First-principles data

Compound & Space group & Functional & Volume [Å³/atom] \\
\hline
BaSnRuO$_5$ & R$\bar{3}$m, no. 166 & DFT-r2SCAN & 12.8 \\
ZnNiSb$_2$O$_5$ & P2$_1$/c, no. 14 & r²SCAN+U+rVV10 & 14.7 \\
Cu$_6$ThO$_8$ & Fm$\bar{3}$m, no. 225 & r²SCAN+U & 14.0 \\
Fr$_2$Te & Fm$\bar{3}$m, no. 225 & r²SCAN+rVV10 & 60.8 \\